Computed values

Compound, Symmetry, Case, Theory, Remark, Surface energy [J/m2]
MgCd2Se3, P-3m1, "(11-20) surface, 7.9 Å film", PET-OMAD-S (machine-learned potential), -, 0.57
tetragonal TaHfSi, P4/nmm, "(1 0 0) surface plane, thickness t = 11.3 Å", SCAN+rVV10, -, 2.82
tetragonal InPd₂Mg₃, P4/mmm, "(1 1 0) surface plane, thickness t = 8.7 Å", DFT-LDA, doubtful: it includes the strain energy of another functional's geometry, 1.18
hexagonal GaCuMn, P6₃/mmc, "(112̄0) surface plane, thickness t = 8.2 Å", SevenNet-0 (machine-learned potential), -, 1.15